Crystal, Case, Theory, Remark, "Infrared intensity (per cell, field normal to the surface) [km/mol]"
otherwise hydrogen-saturated 2×1 silicon (001) surface, "band of the symmetric B-Cl stretch of Cl bonded to B (mixed with the motion of the slab's own bonds; Si-B stretch of B bonded to two Cl and Si; one mode per cell) at the reacting site after the step BCl3(g) → BCl2* + Cl* (at the two atoms of one dimer (bare Si and bare Si)), 2.4 nm² cell", r2SCAN+rVV10, "not checked against measurements; this method's intensities are noisy on Si and Ge, and weak ones by twofold or more; the product may have lower forms", 1.4
amorphous SiO2 with 4.1 OH per nm², "band of the O-H stretch of hydrogen-bonded OH bonded to Si (one mode per cell) at the reacting site after the step O-H* + O-HfCl3* → (O)2HfCl2* + HCl (earlier: HfCl4 binds at O-H and loses Cl as HCl), 1.5 nm² cell", rev-vdW-DF2, "not checked against measurements; one small patch, and a learned potential made the glass; the product may have lower forms", 0.7
hydroxylated alpha-Al₂O₃ (0001) carrying 15.3 × 10¹⁴ bridging OH/cm², "band of the O-H stretch of OH bonded to two Al (5 modes per cell) at the reacting site after the step O-H* + HfI4 → O-HfI3* + HI, 1.4 nm² cell", r2SCAN+rVV10, not checked against measurements; the product may have lower forms, 200
β-Si₃N₄(0001) with 6.0 NH₂/nm² and 6.0 NH/nm², "band of the bend of NH bonded to two Si (the higher in wavenumber of 2 such; 2 modes per cell) at the reacting site after the step N-H* + SiMe2(NMe2)2 → N-SiMe(NMe2)2* + CH4, 1.5 nm² cell", PBEsol, not checked against measurements; the product may have lower forms, 130
otherwise H-covered Ge(110), "band of the rock of SiH3 bonded to Ge (2 modes per cell) at the reacting site after the step SiH4(g) → SiH3* + H* (at two bonded surface atoms (bare Ge and bare Ge)), 1.4 nm² cell", PBEsol, not checked against measurements; the product may have lower forms, 1.3